* Hf<sub>2</sub>Nb<sub>2</sub>Mn<sub>6</sub>GaAl (#156), (11-22) surface plane: r2SCAN surface energy γ 2.18 J/m²
* Ti<sub>3</sub>Sn (#223), (100) surface plane: r2SCAN surface energy γ 1.69 J/m²
* BaFe<sub>2</sub>As<sub>2</sub> (#139), (105) surface plane: r2SCAN surface energy γ 0.75 J/m²
* PtSe (#131), (101) surface plane: r2SCAN surface energy γ 0.74 J/m²
* AlPON<sub>2</sub> (#15), (11-1) surface plane: r2SCAN surface energy γ 1.64 J/m²
* BaMnCuAsTe (P4/nmm), (001) surface: r²SCAN+rVV10 surface energy γ 0.71 J/m²
* Cs<sub>2</sub>ZnGe<sub>4</sub>S<sub>10</sub> (#82), (112) surface plane: r2SCAN (remark: perhaps lowered by a distortion) surface energy γ 0.21 J/m²
* Co6RhPd (Fm-3m), (331) surface: r2SCAN surface energy γ 2.33 J/m²
* Cu<sub>2</sub>BeGeSe<sub>4</sub> (#82), (110) surface plane: r²SCAN+rVV10 surface energy γ 0.86 J/m²
* Bi2FeO5 (P1), (1-10) surface: r2SCAN surface energy γ 0.40 J/m²
* SrCdI<sub>4</sub> (#63), (130) surface plane: r²SCAN+rVV10 (remark: perhaps lowered by a distortion) surface energy γ 0.23 J/m²
* PbSn<sub>2</sub> (#12), (312) surface plane: r2SCAN surface energy γ 0.59 J/m²
* Co<sub>9</sub>Si (#74), (101) surface plane: r2SCAN surface energy γ 2.29 J/m²
* HP3-SiS<sub>2</sub>, (101) surface plane: r2SCAN surface energy γ 0.76 J/m²
* PtTe (#166), (0001) surface plane: r2SCAN surface energy γ 0.14 J/m²
* Sn3Sb4 (P-43m), (110) surface: r²SCAN+rVV10 surface energy γ 0.59 J/m²